formula & space group & case & method & remark & result \\
\hline
bare Ta(110) & - & ordered monolayer of the amine C4H11N (R-NH2 → RNH2*, R = butyl), 5.21 molecules per nm², 2 per cell & rev-vdW-DF2 & this kind of calculation missed its lab check; such changes were mostly too negative & change in work function on coating -2.98 eV \\
diffusion of the pair of substitutional Ti and a vacancy on Ni sites along the Σ5 (210)[001] symmetric tilt grain boundary in CsCl-type NiAl & - & - & PBEsol & not checked against measurements; the defect's lowest form includes an antisite, and might come apart; a path might leave an antisite behind; a lower path may exist & migration barrier (along [001]) 2.17 eV; migration barrier (along [1-20]) 2.94 eV; migration barrier in the easiest direction minus the bulk's -0.57 eV; migration barrier in the easiest direction minus the bulk's, plus the segregation energy -1.88 eV \\
pristine RuAl (110) facet & - & C atom (bonded to H and 2 C, and to Ru of the surface; one of 3 alike) of intact adsorbed CoCp2, adsorbate coverage of 1.00 per nm² & RPBE ΔSCF on r2SCAN+rVV10 geometries & not checked against measurements; partly dissociated, with a bond stretched by over 18%; may be in another magnetic state; at best metastable, as a reacted form is lower & core-level C 1s binding-energy shift (relative to C bonded to 4 H in gaseous CH4, after adding the adsorbate-free surface's work function) -2.30 eV \\
BAs & F-43m & N on As's site at the As core of the 30° Shockley partial, Burgers vector 1/6⟨112⟩, line along ⟨110⟩, glide plane (111), core structure: glide set, with its core atoms paired along the line, one defect per 13.5 Å of line & HSE06 on r2SCAN geometries & the same calculation in r2SCAN missed its lab check in Si; includes the potential of a charged line, which depends on the cell & binding energy to the dislocation (positive if they attract, Fermi level 0.12 eV above the valence band) 0.86 eV; binding energy to the dislocation (positive if they attract, Fermi level 1.16 eV above the valence band) 2.50 eV \\
bare (1-102)-oriented α-Al2O3 substrate & - & ordered monolayer of the carboxylic acid C19H38O2 (R-COOH → RCOO* + H*, R = octadecyl, H* on a surface anion), coverage 4.11 molecules nm⁻², 1 per surface cell & rev-vdW-DF2 & this kind of calculation missed its lab check; such changes were mostly too negative & change in work function on coating (the step in the vacuum level, with no band bending) -1.38 eV \\
TiSi2O6 in the amorphous state & - & one Ar atom, at one cell's bottleneck, in a ring of 2 Ti, 4 Si and 6 O atoms, centred 2.19 Å from the nearest atom of the undisturbed glass, closest contact Ar to O 2.67 Å & rev-vdW-DF2 on r2SCAN+rVV10 geometries & not checked against measurements; a learned potential made the glass; bonds of the glass change & barrier to permeation (highest point of the easiest path through the glass, relative to the free gas) 1.19 eV; barrier to diffusion (highest point of the easiest path through the glass, relative to the lowest site) 1.39 eV \\
C & Fd-3m & Ge on C's site at the 90° Shockley partial, Burgers vector 1/6⟨112⟩, line along ⟨110⟩, glide plane (111), core structure: glide set, with the double-period reconstruction, one defect per 10.1 Å of line & HSE06 on r2SCAN geometries & the same calculation in r2SCAN missed its lab check in Si & binding energy to the dislocation (positive if they attract, charge 0) 3.23 eV \\
amorphous In-Zn oxide (In:Zn = 2:1) & - & In atom (neighbours O at 2.06, 2.06, 2.19 and 2.20 Å; nearest metal Zn at 2.73 Å; 1.78 Å from the defect) with the most spin in its sphere at an O vacancy with one H 2.6 Å away (charge 0; as H on metal; the missing O was bonded to 3 In and 1 Zn; the metals nearest to the vacant site are In at 1.8 Å, Zn at 1.9 Å, In at 2.2 Å, In at 2.7 Å and In at 3.4 Å) & LAK on r2SCAN geometries & not checked against measurements; a learned potential made the glass; the structure isn't a minimum in HSE06; it may ionize in a larger cell; the isotropic part lacks core polarization; this form is never the stable one in HSE06 & isotropic ¹¹⁵In hyperfine coupling 1832 MHz; principal ¹¹⁵In hyperfine value (smallest in size) 1730 MHz; principal ¹¹⁵In hyperfine value (middle in size) 1735 MHz; principal ¹¹⁵In hyperfine value (largest in size) 2031 MHz \\
rutile (titanium(IV) oxide) & - & substitutional Rh on the Ti site (Rh_Ti) & DD-RSH-CAM & this charge state isn't settled & distance from the Rh atom to its nearest neighbour, O (charge 0) 1.95 Å; displacement of the Rh atom from the lattice site (charge 0) 0.00 Å; distance from the Rh atom to its nearest neighbour, O (charge -1) 2.02 Å; displacement of the Rh atom from the lattice site (charge -1) 0.00 Å; distance from the Rh atom to its nearest neighbour, O (charge -3) 1.99 Å; displacement of the Rh atom from the lattice site (charge -3) 0.00 Å \\
hexagonal lanthanum sesquioxide & - & substitutional Fe on the La site (Fe_La), charge +2, spin 7/2, about Cs symmetry, nucleus: O with 1 Fe at 1.91 Å and 3 La at 2.61 to 2.85 Å, 1.91 Å from the atom with the most spin & PBEsol on HSE06 geometries & not a gapped ground state in this method & isotropic ¹⁷O hyperfine coupling a -9.14 MHz; axial ¹⁷O hyperfine coupling b (A∥ = a + 2b) 3.01 MHz; quadrupole coupling eQVzz/h of ¹⁷O 0.92 MHz; net spin on the atom (in its Voronoi cell) 0.578 electrons \\
3C-SiC & F-43m & Pt on Si's site, 3C polytype, charge 0, spin 1, about Cs symmetry & HSE06 & the ground state is unsure & net spin on all the C atoms 1.09 electrons; net spin on all the Pt atoms 0.60 electrons; net spin on all the Si atoms 0.31 electrons \\
hydroxylated monoclinic ZrO2(-111), with 4.5 bridging OH per nm² & - & surface O atom (bonded to H and Zr, and to Al of the adsorbate; 0.9 Å above the adsorbate-free surface's top heavy atom) beside intact adsorbed AlEt3, coverage 0.75 per nm² & r2SCAN ΔSCF on r2SCAN+rVV10 geometries & its lab check passed, but had no case like this; a bond of the surface opens & core-level O 1s binding energy (from the vacuum level of the adsorbate-free surface, calibrated to one measured line) 536.47 eV; core-level O 1s binding-energy shift (relative to the substrate's own line) 1.81 eV; initial-state part of the O 1s shift (relative to the substrate's own line) 0.46 eV; final-state (screening) part of the O 1s shift (relative to the substrate's own line) 1.35 eV \\
P_Si + H near the SiO2/Si(001) interface & - & depth in Si = 7.8 Å, relative to interface 1 & HSE06 & one site in one model; shallow levels aren't counted; the passivant doesn't stay bonded at the defect & stable charge with the Fermi level at the VBM of Si 2 e; stable charge with the Fermi level at the CBM of Si 0.00 e \\
amorphous InGaZnO4 generated with a cooling rate of 270 K/ps & - & O atom (bonded to 3 In and 1 Zn; 2.56 Å from the defect) at an O vacancy with one H 3.6 Å away (charge -1; as H on metal; the missing O was bonded to 2 In and 1 Ga; the metals nearest to the vacant site are Zn at 1.5 Å, In at 1.9 Å, Zn at 2.1 Å, Zn at 2.6 Å and Ga at 3.0 Å) & LAK on r2SCAN geometries & such values missed their lab check; a learned potential made the glass; metals trap two of the electrons, and in HSE06 such forms are almost never as stable as charge +1; includes a lasting rearrangement of the glass & quadrupole coupling C_Q of ¹⁷O 1.41 MHz \\
thermal-mode ALD Ru on Ru(0001) (precursor: RuO4, co-reactant: HCOOH) & - & doses: 10 Pa for 2 s then 100 Pa for 10 s, with 5 s purges & a mean-field microkinetic model on r2SCAN+rVV10//rev-vdW-DF2 (worse than guessing on published processes) & this model missed its lab check; self-limited growth, with solid RuO2 favoured & net Ru growth per cycle (400 °C) 0.29 atoms/nm² \\
acidic Si–O hydrolysis (cluster: Si(OSiH3)(OH)2-OSiH3, model for: SiO2, etchant: aq. H3O⁺) & - & 1 additional explicit water molecule(s), etchant 1 mol/L, associative pathway & ωB97M-V/SMD//B3LYP-D4 & this method missed its lab check; in ωB97M-V/SMD it lies below a neighboring minimum, so is no barrier from that side; with so few waters the separated reactants lie too high, so the etchant seems too reactive & Gibbs energy of the first transition state relative to the separated reactants (Si-O forms and H transfer, 25 °C) 75.7 kJ/mol \\
SiO2 on 4H-SiC(1-100) & - & Si atom (bonded to 4 O at 1.58 to 1.84 Å; 3.2 Å from the defect's centre; 5.9 Å into the amorphous SiO2 from the other interface) at an O vacancy (charge +2; 4.6 Å into the amorphous SiO2 from the interface) in a stack & HSE06 & one small model of the interface; atoms move off their sites & intrinsic-atomic-orbital (IAO) charge of Si (ground state) 1.84 e \\
AlN & P63mc & interstitial Mg at the threading screw (c-type) dislocation, Burgers vector [0001], line along [0001], lowest core structure found, one defect per 10.0 Å of line & dielectric-dependent r2SCAN hybrid on r2SCAN geometries & the same calculation in r2SCAN missed its lab check in Si; the core shifts or is rebuilt, so it depends on the defects' spacing & binding energy to the dislocation (positive if they attract, Fermi level at mid-gap, charge 0 at the core and +2 in the bulk) 6.10 eV \\
tantalum(III) nitride & P-6m2 & Na at an interstitial site (Na_i) & RPBE on r2SCAN geometries & not checked against measurements; a structure wasn't relaxed in its final electronic state & solution energy (against bulk Na) 11.07 eV \\
Si–O bond cleavage in SiH2(GeH3)-OH (a cluster model of SiGe) by F⁻ in aqueous solution & - & 3 additional explicit H₂O, etchant at 1 mol L⁻¹, associative reaction path & r2SCAN-D4/SMD//B3LYP-D4 & this method missed its lab check; rough, as its top isn't a saddle & Gibbs energy barrier at 25 °C (largest rise from the reactants or any minimum reached first) 78.5 kJ/mol; log10 of the Eyring rate per bond in s⁻¹ (25 °C, 1 mol/L of etchant) -1.0 \\
amorphous InGaZnO_x (In/Ga/Zn molar ratio 4/2/3) & - & O atom (neighbours Zn at 1.98 Å (which has 4 O), Zn at 2.03 Å (4 O), In at 2.10 Å (3 O), In at 2.17 Å (4 O); 2.88 Å from the defect) at an O vacancy holding one H (charge 0; as H on metal; the missing O was bonded to 2 In and 1 Zn; nearest metals Zn at 1.8 Å, In at 1.8 Å, In at 3.3 Å, Ga at 3.5 Å and In at 3.5 Å) & LAK on r2SCAN geometries & not checked against measurements; a learned potential made the glass; it may ionize in a larger cell; this form is never the stable one in HSE06 & isotropic ¹⁷O hyperfine coupling -75.0 MHz; principal ¹⁷O hyperfine value (smallest in size) -63.0 MHz; principal ¹⁷O hyperfine value (middle in size) -63.0 MHz; principal ¹⁷O hyperfine value (largest in size) -99.0 MHz \\
amorphous InGaZnO_x (In/Ga/Zn molar ratio 2/3/1) & - & O atom (bonded to 1 In and 2 Ga; to 1 In and 3 Ga without the defect; 3.11 Å from the defect) at an O vacancy (charge 0; the missing O was bonded to 1 In, 1 Ga and 1 Zn; nearest metals In at 1.8 Å, Ga at 2.0 Å, Zn at 2.2 Å, In at 3.3 Å and In at 3.5 Å) & r2SCAN & not checked against measurements; a learned potential made the glass; includes a lasting rearrangement of the glass; with the core hole its sign may differ & initial-state O 1s binding-energy shift (relative to its element's mean in the defect-free film) 0.15 eV; initial-state O 1s binding-energy shift (relative to the same atom without the defect) -0.33 eV \\
bare Ir(111) substrate & - & ordered monolayer of the carboxylic acid C11H5F17O2 (R-COOH → RCOO* + ½ H2, R = 1H,1H,2H,2H-perfluorodecyl), coverage 3.14 molecules nm⁻², 2 per surface cell & rev-vdW-DF2 & this kind of calculation missed its lab check; such tilts were far too large & mean tilt of the tails from the surface normal 41 degrees \\
reaction PtO(MeCp)* → PtO* + (MeCp)* on Pt(111) & - & - & optB88-vdW//rev-vdW-DF2 & this method puts whole depositions too far uphill; an adsorbate's ring lies on the surface, and has nearly left its metal & reaction energy (each species adsorbed separately) -0.22 eV \\
amorphous InGaZnO_x (In/Ga/Zn molar ratio 2/1/3) & - & In atom (with a share of the trapped electrons; neighbours O at 2.10, 2.15, 2.22 and 2.37 Å; nearest metal Zn at 2.77 Å; 1.71 Å from the defect) at an O vacancy (charge 0; the missing O was bonded to 2 In, 1 Ga and 1 Zn; nearest metals In at 1.7 Å, Zn at 1.9 Å, Ga at 2.1 Å, In at 2.7 Å and Zn at 3.7 Å) & r2SCAN & a learned potential made the glass & gain of s electrons in the atom's sphere (relative to the same atom without the defect) 0.11 \\
interfacial O-vacancy–NH complex at the orthorhombic HfO2(100)/amorphous SiO2 interface & - & 0.7 Å from interface 1, on the orthorhombic HfO2 side & r2SCAN & one site in one model; a lower state of another sort isn't counted; not checked against measurements & binding energy (positive if bound) relative to a free NH radical (Fermi level at mid-gap of orthorhombic HfO2) 3.97 eV \\
the reaction NiCl2* → NiCl* + Cl* on Ni-terminated δ-Ni2Si(100) (axes b < a < c) precovered with 3.8 N(CH3)2 per nm² & - & 1.05 nm² cell & rev-vdW-DF2 & this method missed its lab check on clean surfaces' barriers; the surface itself rearranges; the layer rearranges into a higher form than its reference, and a lower one may exist & activation barrier from the adsorbed reactant 0.11 eV; energy of the transition state relative to the gas-phase reactant -3.02 eV; energy of the transition state less that on the clean surface, both relative to the gas 0.65 eV \\
adsorbate-free Mo(110) & - & Cl atom (in Cl3OW; bonded to W, and to 3 Mo of the surface) of reacted WOCl4 (split into Cl3OW (on Mo) and Cl (on Mo)), adsorbate coverage of 0.89 per nm² & PBEsol ΔSCF on r2SCAN+rVV10 geometries & not checked against measurements; other products may be lower & core-level Cl 2p3/2 binding-energy shift (relative to Cl bonded to W in gaseous WOCl4, after adding the adsorbate-free surface's work function) -1.59 eV \\
α-cristobalite SiO2(101) with 4.9 single silanols per nm² & - & etch step (*O)3Si(CF3) + HF(g) + H2O(g) → (*O)3SiF + CHF3(g) + H2O(g) (HF replacing CF3, with H2O as the proton's relay), 1.63 nm² cell & r2SCAN+rVV10 & - & change in the cell's outward dipole (after the step, with any gaseous product gone, from the surface before the step) 0.18 e Å \\
one Nb atom on free-standing monolayer GaSe with one Se vacancy in the upper face & - & where it lands from above, in a periodic sheet of 63 atoms & HSE06+rVV10 on r2SCAN+rVV10 geometries & - & highest filled level relative to the vacuum (on the atom's side) -5.59 eV; lowest empty level relative to the vacuum (on the atom's side) -3.76 eV \\
hydrogen interstitial (H_i) in amorphous In-Nb oxide with In:Nb = 5:1 & - & defect charge -1, OH group bound through O to two In (2.18, 2.57 Å) and one Nb (2.24 Å), next-nearest O at 1.6 Å from H & r2SCAN & a learned potential made the glass; this method's wavenumbers just missed their lab check & harmonic O-H stretch wavenumber 3009 cm-1; O-H bond length 0.999 Å; Bader charge of H 0.61 e \\
aqueous equilibrium [Hf(OH)4(H2O)2] + C4H4O4 + H2O ⇌ [Hf(C4H2O4)(OH)2(H2O)5] & - & ligand, in any protonation state: maleate & ωB97M-V/SMD//B3LYP-D4 with 12 explicit outer waters & not checked against measurements, and ωB97M-V/SMD's mean absolute error on binding constants is 2.5 log units & log10 of the equilibrium constant at 25 °C 9.8; standard Gibbs energy of reaction at 25 °C -56.0 kJ/mol \\